Simulation summary

HfCuAu (P4/nmm), (111) surface by r²SCAN -> surface energy γ 1.58 J m-2
Ba2HgTeO6 (C2/m) by r²SCAN -> E_form -1.93 eV/atom
LaCeO2 (P-6m2) by r²SCAN -> crystallographic density Dx 6.54 g cm⁻³, E_hull (compound itself excluded from the hull) 105 meV per atom, cohesive energy 6.37 eV/atom, DOS at the Fermi level 0.50 per eV per atom
ScTi2Ir3(100) slab (C2/m) by GGA-PBEsol -> surface energy γ 2.08 J m-2
CsGaH3 (P-1) by DD-r²SCANH with spin-orbit coupling -> DD-r2SCANH minimum direct gap minus fundamental gap 0.10 eV
Hf5NbC6 (P-3m1) by r²SCAN -> crystallographic density Dx 11.93 g cm⁻³, E_hull (compound itself excluded from the hull) 9 meV per atom, cohesive energy 8.01 eV/atom, DOS at the Fermi level 0.20 per eV per atom
Ir2GaGe2 (P-4c2) by r²SCAN -> crystallographic density Dx 12.61 g cm⁻³, E_hull (compound itself excluded from the hull) 122 meV per atom, cohesive energy 5.23 eV/atom, DOS at the Fermi level 0.56 per eV per atom
Sr7V4O17(11-26) slab (R-3m) by r²SCAN+rVV10 (remark: perhaps lowered by a distortion) -> surface energy γ 0.76 J m-2